compound; space group; case; theory; remark; result; measured
BiSeI; P21/m; -; DD-PBE0; -; theoretical E_gap 1.89 eV; BiSeI (Pnma): optical gap = 1.32 eV (light polarised E perpendicular to c)
Ta2NbC3; P4/nmm; -; PET-OMat-S (machine-learned potential); -; "Hill shear modulus 171.7 GPa; Young's modulus (Voigt–Reuss–Hill average) 433.9 GPa; C11 525.1 GPa; C12 253.1 GPa; C13 142.6 GPa; C33 630.7 GPa"; -
Mg3Ag2Zn; Cmmm; -; DFT-PBEsol; without LO-TO splitting; maximum zone-center phonon frequency (no LO-TO splitting) 250 cm-1; -
Na2BaSiTe4; I-42m; -; DFT-r2SCAN; -; electron band mass 0.39 m₀; -
CaPd2PAs; I4mm; -; DFT-PBEsol; -; "C33 177.8 GPa; C44 45.43 GPa; directionally averaged bare plasma frequency 4.986 eV; free-carrier plasma energy in the ab plane 4.422 eV; ħω_p,c 5.955 eV; orientation-averaged ρλ product 13.38 10⁻¹⁶ Ω m²"; -
Pb6S2Se3Te; C2/m; -; PET-OMat-S (machine-learned potential); -; K0 39 GPa; -
TiMoCSi; Pmm2; -; DFT-PBEsol; -; Debye temperature from elastic constants 523.0 K; -
LaAuAs; P63/mmc; fixed LaPdAs cell; DFT (LDA); -; mean density of states in a window of roughly ±0.2 eV centred on EF 0.903 states/eV per atom; -
WSi5C6; C222; -; DFT-HSE06; -; theoretical E_gap 0.00 eV; -
NbVW; P-3m1; +5.4% [0001]/[1-100] shear strain; DFT-HSE06; -; "mean density of states in a window of roughly ±0.2 eV centred on EF 0.806 states/eV per atom; E_strain 6.014 meV atom⁻¹; σ_shear 3.177 GPa"; -
BaGaSi; P-6m2; -; DFT (LDA); -; volume per atom 25.5 Å³ per atom; -
MgBe3O4; P63mc; -; DFT-PBEsol; -; volume per atom 8.0 Å³ per atom; -
ZrTi3Cu4; P4mm; -; PET-MAD-S 1.6 (machine-learned potential); -; formation energy from the elements -0.12 eV/atom; -
Ba2AgAu4Bi3; P-4m2; -; DFT-PBEsol; without LO-TO splitting; maximum zone-center phonon frequency (no LO-TO splitting) 130 cm-1; -
Ni2GaZn; P63/mmc; -; vdW-DF2; -; theoretical E_gap 0.00 eV; -
CsNa2RhCl6; R-3; 2 GPa; DFT-r2SCAN; -; "wavenumber of the lowest-lying optical phonon at the Brillouin zone centre (negative if imaginary) 49.53 cm-1; mean clamped-ion dielectric constant 2.838; n∞ (orientational average) 1.685; ne − no -0.065"; -
Nb5Ni; Cmmm; -; DFT-HSE06; -; mean density of states in a window of roughly ±0.2 eV centred on EF 0.701 states/eV per atom; -
In3Ga2P2As3; C2; -; DFT-PBEsol; -; wavenumber of the lowest-lying optical phonon at the Brillouin zone centre (negative if imaginary) 68.78 cm-1; -
CsYTe2; P63/mmc; -; DFT-r2SCAN; -; "theoretical density 4.980 g/cm³; mean nearest-neighbour distance 3.292 angstrom; cell length a 4.540 angstrom; c-axis lattice parameter 17.82 angstrom; ⟨dNN⟩ (Y site, 6-fold coordination) 3.120 angstrom"; -
MgAl2SnAs4; I-42m; -; PBE0; -; "C44 43.71 GPa; maximum zone-centre vibrational frequency of the computational cell 357.7 cm-1; Poisson's ratio from the Hill-averaged bulk and shear moduli 0.279; speed of sound (longitudinal, polycrystalline) 5.161 km s⁻¹; transverse wave speed cT in a polycrystalline solid 2.856 km s⁻¹; Debye temperature from elastic constants 323.6 K"; -
wurtzite InP; P63mc; -2.4% uniaxial strain along [11-20]; MACE-MPA-0 (machine-learned potential); -; wavenumber of the lowest-lying optical phonon at the Brillouin zone centre (negative if imaginary) 58.72 cm-1; -
Cd3HgS3Se; R3m; -; GLLB-SC; -; electron band mass 0.11 m₀; -
Hf2Mo2C3N; Pmmm; -; DFT-PBEsol; -; Debye temperature from elastic constants 593.9 K; -
ScGeSe3; Cmc21; +0.5% biaxial strain in the (010) plane; r²SCAN+rVV10; -; "d_max from Se to its first coordination shell 3.044 angstrom; strain perpendicular to the (010) plane -0.391 %"; -
Zr2NbIn; P4/mmm; -; WC; doubtful: it includes the strain energy of another functional's geometry; formation energy from the elements -0.19 eV/atom; -
CaMnCoP2; I-4m2; -; MS-B86bl; -; mean density of states in a window of roughly ±0.2 eV centred on EF 0.409 states/eV per atom; -
Mn3Sn; P4mm; -; DFT-HSE06; doubtful; theoretical E_gap 0.00 eV; Mn3Sn (P63/mmc): band gap = 0 eV (a metal, no gap)
weberite-type La3TaO7; Cmcm; -2% uniaxial strain along [010]; SCAN+rVV10; -; theoretical lowest direct band-gap energy E_dir 3.986 eV; unstrained La3TaO7 (orthorhombic weberite, Cmcm): band gap = 4.6 eV
Nb4CN; C2/m; -; DFT-HSE06; -; theoretical E_gap 0.00 eV; -
CaHgBr2; R-3m; -; RPA@r²SCAN; -; formation energy from the elements -1.76 eV/atom; -
Na4BrCl3; Amm2; -; DFT-PBEsol; -; electron band mass 0.47 m₀; -
BaCuAgSnGe; C2; fixed BaAuAgSnGe cell; PET-OMAD-S (machine-learned potential); -; wavenumber of the lowest-lying optical phonon at the Brillouin zone centre (negative if imaginary) 15.89 cm-1; -